BeS(110) grown on rhombohedral GeTe(11-20); r2SCAN+rVV10 with HSE06 band edges; barrier height for holes going from the film to the substrate: -2.21 eV; barrier height for electrons going from the substrate to the film: 1.16 eV
Cmcm CaAg(010) on P63mc BeO(0001)A; r2SCAN+rVV10 (remark: this method failed a lab check: work of separation); work per unit area to separate the interface into two free surfaces: 1.14 J m⁻²
Mo5Si3(100)/AgCd2GaS4(100); r2SCAN+rVV10 (remark: this method failed a lab check: work of separation); work per unit area to separate the interface into two free surfaces: 2.14 J m⁻²
Sc2Se3(001)/InOF(100); r2SCAN+rVV10; work per unit area to separate the interface into two free surfaces: 1.19 J m⁻²; shortest distance across the interface: 1.96 Å; interface dipole barrier: -0.66 eV
InGaAs2(100) [zincblende (110)] grown on Ca2Ta2O7(110); r2SCAN+rVV10 with HSE06 band edges; barrier height for holes going from the film to the substrate: 2.57 eV; barrier height for electrons going from the substrate to the film: -0.58 eV
amorphous Al0.5Hf0.5O1.5N0.17 on Si; r2SCAN (remark: a learned potential made the glass; this method failed its lab check); gate dielectric density: 6.534 g/cm^3; electronic dielectric constant of the gate insulator: 3.666
WTe2(001)/triclinic HfZrO4(110) [baddeleyite (110)]; r2SCAN+rVV10; shortest distance across the interface: 2.91 Å; interface dipole barrier: -0.16 eV
P63/mmc InSe(0001) on C2/c PrNbO4(22-1); r2SCAN+rVV10; work per unit area to separate the interface into two free surfaces: 0.38 J m⁻²; shortest distance across the interface: 2.80 Å; interface dipole barrier: -0.18 eV
TiSi2(010) [Cmcm]/TaO2(110); r2SCAN+rVV10; work per unit area to separate the interface into two free surfaces: 2.10 J m⁻²; shortest distance across the interface: 1.74 Å
6H-SiC(000-1) covered by RhTe2; r2SCAN with HSE06 band edges (remark: this method failed its lab check); n-type SBH: 0.80 eV; p-type SBH: 2.11 eV
Mo dopant on the interfacial Co site of the CoSi2(001)/Si0.5Ge0.5(001) contact, 1.62×10¹⁴/cm²; r2SCAN (remark: a lone dopant may differ; an idealized interface; this method failed its lab check); change in n-type Schottky barrier height (doped − undoped): 0.10 eV
a-Ti2Y2O7/MoS2 monolayer; r2SCAN (remark: a learned potential made the glass; this method failed its lab check); gate dielectric density: 4.333 g/cm^3; electronic dielectric constant of the gate insulator: 4.188